compound & system & functional & Mo 4d share of the extra electron's orbital in the fragmented anion [%] & Cl 3p share of the extra electron's orbital in the fragmented anion [%] & root-mean-square radius of the extra electron's orbital in the fragmented anion [Å] \\
\hline
gaseous MoCl3(NCMe)2 & name: bis(acetonitrile)trichloromolybdenum & ωB97M-V//ωB97X-D3(BJ) & 69 & 25 & 1.8 \\